Task: estimate the DFT (PBEsol) result for PdPtSi2 [P2_1/m].
Answer: electronic DOS in a window of about ±0.4 eV centered on the Fermi energy 0.266 states/eV per atom

Task: estimate the PET-MAD-S 1.6 (machine-learned potential) result for a ZnCaP(001) slab [C2/m] (18.8 Å film).
Answer: surface energy per unit area 0.56 J/m^2

Task: estimate the DFT (r2SCAN) result for neutral Vac_Nb (site 3 of 3) in Ir7Nb5 [Pmm2] (24-atom cell).
Answer: electronic DOS in a window of about ±0.4 eV centered on the Fermi energy 0.803 states/eV per atom

Q: What does hybrid DFT (HSE06) give for neutral Au_Si in Al4Au2YSi [P4/nmm] (32-atom cell)?
A: The electronic DOS in a window of about ±0.4 eV centered on the Fermi energy is 0.216 states/eV per atom.